Calculated properties

## bare NiSi(010), in the setting Pnma, whose b is the shortest axis, surface Si atom (bonded to 4 Ni and Si, and to Si of the adsorbate; 0.1 Å above the adsorbate-free surface's top heavy atom; one of 2 alike) beside intact adsorbed SiCl2, coverage 0.89 per nm²
r2SCAN ΔSCF on r2SCAN+rVV10 geometries results
remark: its lab check passed, but had no case like this; the thin slab distorts; the surface is metastable, as it has a lower form; at best metastable, as a reacted form is lower
Si 2p3/2 BE (vs. EF, one-point calibration to experiment): 99.04 eV
Si 2p3/2 binding energy shift relative to the substrate peak: -0.52 eV
Si 2p3/2 CLS in the initial-state approximation, relative to the substrate peak: -0.46 eV
relaxation contribution to the Si 2p3/2 chemical shift with respect to the substrate peak: -0.06 eV

## GaN(10-10) (clean surface), Si atom (in H7NSi3; bonded to 3 H and N) of reacted trisilylamine (split into H7NSi3 (on N) and 2 × H (on Ga)), at a coverage of 1.01/nm²
r2SCAN ΔSCF on r2SCAN+rVV10 geometries results
remark: its lab check passed, but had no case like this; other products may be lower
Si 2p3/2 core-level binding energy (CLBE, from the surface's pre-adsorption vacuum level, aligned to one measured peak): 106.56 eV

## bare Ta(110), Si atom (in SiH2; bonded to 2 H, and to 3 Ta of the surface) of the adsorbed product of the step SiH2Cl* → SiH2* + Cl* (earlier: SiH2Cl2 dissociates at its bond to Cl), coverage 0.81 per nm²
PBEsol ΔSCF on r2SCAN+rVV10 geometries results
remark: its lab check passed, but had no case like this; the product may have lower forms
Si 2p3/2 BE (vs. EF, one-point calibration to experiment): 99.02 eV

## clean Si(100)-p(2×2) with buckled dimers, surface Si atom (bonded to 3 Si, and to N of the adsorbate; 0.3 Å below the adsorbate-free surface's top heavy atom; one of 2 alike) beside the adsorbed product of the step Ti(NMe2)4 → Ti(NMe2)3* + NMe2*, at a coverage of 0.85/nm²
HSE06 ΔSCF on r2SCAN+rVV10 geometries results
remark: its lab check passed, but had no case like this; the product may have lower forms
Si 2p3/2 core-level binding energy (CLBE, from the surface's pre-adsorption vacuum level, aligned to one measured peak): 104.80 eV
Si 2p3/2 binding energy shift relative to the substrate peak: 0.51 eV

## bare β-Si3N4(0001), surface Si atom (bonded to 3 N and H; 0.4 Å below the adsorbate-free surface's top heavy atom) beside intact adsorbed Sn(NMe2)4, coverage 0.67 per nm²
HSE06 ΔSCF on r2SCAN+rVV10 geometries results
remark: its lab check passed, but had no case like this; the surface is metastable, as it has a lower form
Si 2p3/2 core-level binding energy (CLBE, from the surface's pre-adsorption vacuum level, aligned to one measured peak): 106.78 eV
Si 2p3/2 binding energy shift relative to the substrate peak: -0.04 eV

## dehydrated amorphous SiO₂ with strained, exposed Si sites and 1.4 free OH/nm², surface Si atom (bonded to 4 O, and to O of the adsorbate; 1.5 Å below the adsorbate-free surface's top heavy atom) beside intact adsorbed Si(OEt)4, at a coverage of 0.69/nm²
HSE06 ΔSCF on r2SCAN+rVV10 geometries results
remark: its lab check passed, but had no case like this; one small patch, and a learned potential made the glass; the surface is metastable, as it has a lower form; at best metastable, as a reacted form is lower
Si 2p3/2 core-level binding energy (CLBE, from the surface's pre-adsorption vacuum level, aligned to one measured peak): 109.52 eV
Si 2p3/2 binding energy shift relative to the substrate peak: 0.67 eV

## adsorbate-free Co(0001), Si atom (in BrSi; bonded to Br, and to 4 Co of the surface) of reacted SiBr4 (split into BrSi (on Co) and 3 × Br (on Co)), at a coverage of 1.19/nm²
r2SCAN ΔSCF on r2SCAN+rVV10 geometries results
remark: its lab check passed, but had no case like this; other products may be lower
Si 2p3/2 BE (vs. EF, one-point calibration to experiment): 99.50 eV

## hydroxylated monoclinic ZrO2(001), with 7.5 bridging OH per nm², Si atom (in C3H9Si; bonded to 3 C, and to O of the surface) of the adsorbed product of the step O-H* + SiMe3(NMe2) → O-SiMe3* + HNMe2, coverage 0.93 per nm²
PBEsol ΔSCF on r2SCAN+rVV10 geometries results
remark: its lab check passed, but had no case like this; the product may have lower forms
Si 2p3/2 core-level binding energy (CLBE, from the surface's pre-adsorption vacuum level, aligned to one measured peak): 105.43 eV

## Cu₂O(111) (clean surface), Si atom (in H2ISi; bonded to 2 H and I, and to O of the surface) of reacted SiH2I2 (split into H2ISi (on Cu and O) and I (on Cu)), at a coverage of 0.81/nm²
PBEsol ΔSCF on r2SCAN+rVV10 geometries results
remark: its lab check passed, but had no case like this; another termination may be more stable; the surface is metastable, as it has a lower form; includes a rearrangement of the slab; other products may be lower; less sure, as electrons probably drifted into a level that the hole pulls down
Si 2p3/2 core-level binding energy (CLBE, from the surface's pre-adsorption vacuum level, aligned to one measured peak): 106.89 eV

## hydroxylated (0001) surface of α-Al₂O₃ with a bridging OH density of 15.3 nm⁻², Si atom (in a molecule with no bond to the surface; bonded to N and 3 C; one of 2 alike) of intact adsorbed SiMe3(NHSiMe3), at a coverage of 0.73/nm²
r2SCAN ΔSCF on r2SCAN+rVV10 geometries results
remark: its lab check passed, but had no case like this
Si 2p3/2 core-level binding energy (CLBE, from the surface's pre-adsorption vacuum level, aligned to one measured peak): 104.93 eV

## Si0.5Ge0.5(100)-(2×1), with one Cl on each dimer atom, surface Si atom (bonded to Cl and Ge, and to 2 O of the adsorbate; 1.2 Å below the adsorbate-free surface's top heavy atom) beside reacted O3 (split into 2 × O (on Si) and O (on Ge and Si)), coverage 0.82 per nm²
PBEsol ΔSCF on r2SCAN+rVV10 geometries results
remark: one random arrangement of the alloy; other products may be lower
Si 2p3/2 core-level binding energy (CLBE, from the surface's pre-adsorption vacuum level, aligned to one measured peak): 107.12 eV
Si 2p3/2 binding energy shift relative to the substrate peak: 1.75 eV

## adsorbate-free Rh(111), Si atom (in SiH; bonded to H, and to 3 Rh of the surface) of reacted SiH2 (split into SiH (on Rh) and H (on Rh)), at a coverage of 1.01/nm²
RPBE ΔSCF on r2SCAN+rVV10 geometries results
remark: its lab check passed, but had no case like this; other products may be lower
Si 2p3/2 BE (vs. EF, one-point calibration to experiment): 99.10 eV

## bare Cu(111), Si atom (bonded to 2 H and 2 N, and to 2 Cu of the surface) of intact adsorbed SiH2(NHtBu)2, coverage 0.67 per nm²
RPBE ΔSCF on r2SCAN+rVV10 geometries results
remark: its lab check passed, but had no case like this
Si 2p3/2 BE (vs. EF, one-point calibration to experiment): 100.86 eV

## clean C54-TiSi₂(001), surface Si atom (bonded to 2 Si and 4 Ti, and to S of the adsorbate; 0.1 Å below the adsorbate-free surface's top heavy atom) beside adsorbed atomic S, at a coverage of 0.64/nm²
PBEsol ΔSCF on r2SCAN+rVV10 geometries results
remark: its lab check passed, but had no case like this; the thin slab distorts; the surface is metastable, as it has a lower form
Si 2p3/2 BE (vs. EF, one-point calibration to experiment): 99.78 eV
Si 2p3/2 binding energy shift relative to the substrate peak: 0.62 eV

## bare CoSi2(111), ending in a Si-Co-Si trilayer, surface Si atom (bonded to 3 Co and 2 Si, and to Cl and W of the adsorbate; level with the adsorbate-free surface's top heavy atom; one of 2 alike) beside intact adsorbed WCl5, coverage 0.91 per nm²
RPBE ΔSCF on r2SCAN+rVV10 geometries results
remark: its lab check passed, but had no case like this; may be in another magnetic state; at best metastable, as a reacted form is lower
Si 2p3/2 BE (vs. EF, one-point calibration to experiment): 99.47 eV
Si 2p3/2 binding energy shift relative to the substrate peak: -0.03 eV

## H_fcc/Ru(0001) at θ_H = 1, Si atom (in C8H22N2Si; bonded to H and 2 N, and to 2 Ru of the surface) of reacted SiH2(NHtBu)2 (turned into C8H23N2Si (with H from the slab, on Ru)), at a coverage of 0.63/nm²
PBEsol ΔSCF on r2SCAN+rVV10 geometries results
remark: its lab check passed, but had no case like this; other products may be lower
Si 2p3/2 BE (vs. EF, one-point calibration to experiment): 101.19 eV